DFT results

Formula & Symmetry & System & Theory & Remark & Result \\
\hline
monoclinic hafnium dioxide & P2$_1$/c & Sr$_\text{Hf}$-Ta$_\text{Hf}$, charge 0, spin 1/2, about C1 symmetry, nucleus: Hf with 7 O at 2.02 to 2.46 Å, 2.03 Å from the atom with the most spin & r²SCAN on HSE06 geometries & the isotropic part lacks core polarization & isotropic ¹⁷⁷Hf hyperfine coupling a -20.8 MHz; axial ¹⁷⁷Hf hyperfine coupling b (A∥ = a + 2b) -0.80 MHz \\
MgO (magnesia) & Fm-3m & Na$_\text{Mg}$-Na$_\text{Mg}$, most favourable atomic arrangement for each defect charge & HSEsol & the pair may not be bound; not checked against measurements & relaxation volume (charge -2, Fermi level at the valence band top) 12.1 Å³; relaxation volume (charge -2, Fermi level at the conduction band bottom) -8.2 Å³; slope of the formation energy with tensile biaxial strain in the (001) plane (charge -2, Fermi level at the valence band top, minimum over orientations) -187 meV/%; slope of the formation energy with tensile biaxial strain in the (001) plane (charge -2, Fermi level at the valence band top, maximum over orientations) -180 meV/%; slope of the formation energy with tensile strain under uniaxial stress along [110] (charge -2, Fermi level at the valence band top, minimum over orientations) -97 meV/%; slope of the formation energy with tensile strain under uniaxial stress along [110] (charge -2, Fermi level at the valence band top, maximum over orientations) -77 meV/% \\
polar orthorhombic (Pca21) Hf0.5Zr0.5O2 with Eu on 6.25% of the cation sites and compensating vacancies on 1.56% of the O sites & - & stress-free, one quasi-random Hf15Zr15Eu2O63 cell, lowest unconstrained path found for polarization reversal in 32 formula units & HSE06 on r²SCAN+rVV10 geometries & 4f levels left out & theoretical band gap (at the transition state) 5.3 eV \\
Ge(110) with one F on each top Ge atom & - & etch step (*Ge)(*GeF)GeF2 + H(g) → (*Ge)GeHF2 + *GeF• (H• breaking the Ge-Ge chain bond; once the site has reacted with 1 F2), 1.36 nm² slab cell & r²SCAN+rVV10 & this method missed its lab check on barriers; no saddle was found; semilocal DFT tends to lower or remove radicals' barriers & activation barrier (from the start of the path) 0.00 eV \\